GdNbO4 (C2/c), +2% biaxial strain in the (001) plane by PBEsol -> highest spin moment of any atom 6.881 Bohr magnetons, total energy per atom referenced to zero strain 5.370 meV per atom, mean in-plane stress (negative in compression) 3.163 GPa
CuGeP2 (Cm) by PBEsol -> calculated electronic band gap 0.00 eV
orthorhombic Au1 In1 Mg2 S4 (Fmm2, orthorhombic) by AM05 -> cell volume per atom 23.6 Å³/atom
orthorhombic Hf3 In3 Zr2 (Immm, orthorhombic) by r2SCAN -> D_calc 10.07 g/cc, average nearest-neighbour interatomic distance 3.075 Å, lattice parameter a 4.330 Å, b lattice parameter 4.364 Å, cell length c 18.53 Å, average of the 12 shortest interatomic distances from the Zr site 3.151 Å
monoclinic Cl1 Se2 (C2/m, monoclinic) by GW (G0W0 from r²SCAN) -> calculated E_g (direct) 1.846 eV
tetragonal Al1 Ir3 (I4/mcm, tetragonal) by SG4 -> mean density of states in a window of roughly ±0.2 eV centred on E_F 0.773 states/eV per atom
orthorhombic C1 F1 I3 (Pnma, orthorhombic), at p = 1.5 GPa by r²SCAN+D3(BJ) (remark: doubtful) -> electron effective mass 1.59 m_0
monoclinic Ag1 Sc1 Sr1 Te3 (P21/m, monoclinic) by MACE-MPA-0+D3(BJ) (machine-learned potential) (remark: doubtful: it relaxed to a cell whose proportions differ from the given one's by over 8%) -> bulk modulus 40 GPa
tetragonal Al5 Nb1 Rh4 (P4/mmm, tetragonal) by PBEsol -> heat of formation -0.93 eV/atom
orthorhombic Cl3 Cr1 F1 Tl2 (Immm, orthorhombic) by HISS -> calculated electronic band gap 2.20 eV
Cu2HfTe3 (C2/m), -3.6% uniaxial strain along [100], other dimensions held by SevenNet-0 (machine-learned potential) -> total energy per atom referenced to zero strain 6.630 meV per atom, σ_uniaxial (tensile > 0) -2.390 GPa
trigonal Hf1 Sn1 Te4 (P-3m1, trigonal), at p = 2 GPa by BEEF-vdW -> mean density of states in a window of roughly ±0.4 eV centred on E_F 0.410 states/eV per atom
CaSnAs2O8 (C2/m) by rMGGAC -> calculated electronic band gap 3.50 eV
monoclinic ordered YGa0.5Al0.5N2 (C2/m, monoclinic) by TASK (remark: doubtful) -> electron effective mass 0.38 m_0
Fe5CoPt4 (Cmmm) by SevenNet-l3i5 (machine-learned potential) -> lowest q = 0 optical phonon frequency ν_opt (minus sign if imaginary) -35.38 cm^-1
rhombohedral Hf2 Mo3 Nb1 (R-3m, rhombohedral), (0001)-plane biaxial strain: +1% by PET-MAD-S 1.6 (machine-learned potential) -> total energy per atom referenced to zero strain 3.652 meV per atom, mean in-plane stress (negative in compression) 3.108 GPa
Co2PtCu (Pmmm) by SOGGA -> cell volume per atom 11.8 Å³/atom
monoclinic Al5 Nb1 Ti6 (P2/m, monoclinic), +3% [100]/[010] shear strain by LDA -> mean density of states in a window of roughly ±0.4 eV centred on E_F 0.863 states/eV per atom
tetragonal Ga1 Hf4 Mo1 (P4/mcc, tetragonal) by HSE06 -> cell volume per atom 20.1 Å³/atom
2H-zinc(II) sulfide, +3.6% [1-100]/[11-20] shear strain by HSE06 -> calculated electronic band gap 3.27 eV; vs experiment: unstrained ZnS (2H, P63mc): band gap = 3.91 eV (2 K, gap at Gamma)
C40 TiSi2 (P6222), at 3 GPa by r2SCAN -> mean density of states in a window of roughly ±0.2 eV centred on E_F 0.362 states/eV per atom
Au3Ge (I4/mmm) by PBEsol -> calculated electronic band gap 0.00 eV
trigonal ordered SnMoS1.5Se2.5 (P3m1, trigonal) by r²SCAN+rVV10 -> calculated electronic band gap 0.00 eV
trigonal S3 Se2 Te1 V3 (P3m1, trigonal) by HSE06+D3(BJ) -> calculated electronic band gap 0.00 eV